With r2SCAN, we obtain for Ag2HgGeSe2Te2 (space group C2) a lattice parameter a of 13.67 angstrom, a cell length b of 6.157 angstrom and a unit-cell parameter c of 6.137 angstrom.
Calculations on a neutral Ti monovacancy in AlMo5PtTi (space group Pmm2) (32-atom supercell) with HSE12 (remark: doubtful: the average over energy may be far from the value at the Fermi level itself, and can even change the other way) yield a density of states N(E) averaged over approximately EF ± 0.4 eV of 0.573 states/eV per atom.
Calculations on MgSc2Se (space group R-3m) with PBEsol yield a θD from elastic constants of 343.2 K.
Calculations on a (0001)-oriented surface of InLa4Zn2 (space group R-3m) (8.4-Å-thick slab) with HSE03 (remark: doubtful: it includes the strain energy of another functional's geometry) yield an E_surf of 0.70 J/m².
Calculations on a neutral Ti monovacancy (12-fold site) in CoTi5 (space group P63/mmc) (36-atom supercell) with r2SCAN (remark: doubtful: the average over energy may be far from the value at the Fermi level itself, and can even change the other way) yield a density of states N(E) averaged over approximately EF ± 0.4 eV of 1.132 states/eV per atom.
Calculations on Al replacing Si in CoFeSi (space group Pnma) (1 out of 8) with r2SCAN yield a density of states N(E) averaged over approximately EF ± 0.4 eV of 0.660 states/eV per atom, a spin polarization near EF of -45.15 %, a net spin magnetic moment per cell of 24.27 μ_B and a largest local magnetic moment (spin contribution) of 2.570 μ_B.
Calculations on ordered Sb2Se0.5Te2.5 (space group Imm2) with r2SCAN yield a formation enthalpy of 0.03 eV per atom.
With HISS, we obtain for a (10-11)-oriented surface of AgAu6Sn8 (space group R-3) (13.1-Å-thick slab) (remark: doubtful: it includes the strain energy of another functional's geometry) an E_surf of 0.46 J/m².